First-principles data

Crystal & Symmetry & Case & Theory & Result \\
\hline
K$_{4}$CdZnSn$_{2}$ & C2/m, #12 & ordered, space group C2/m, 33% unlike pairs & r2SCAN meta-GGA & density ρ 3.237 g/cc; ⟨d$_{NN}$⟩ 3.183 Å; a-axis length 15.24 Å; length of lattice vector b 10.88 Å; c 10.63 Å; conventional unit-cell parameter β 93.94 ° \\
LaAg3O4 & Pm-3n & - & r2SCAN meta-GGA & density ρ 7.644 g/cc; ⟨d$_{NN}$⟩ 2.223 Å; a-axis length 6.116 Å; mean distance between the silver site and the 4 closest atoms 2.162 Å \\